Calculated properties

## NbIrIn [P-62m]
DFT (PBEsol) results
remark: without LO-TO splitting
top zone-centre optical mode: 234 cm-1

## WSSe [Pmma, #51], two-dimensional crystal, 1L nanosheet
DFT (r2SCAN) results
CBM depth below vacuum: 3.80 eV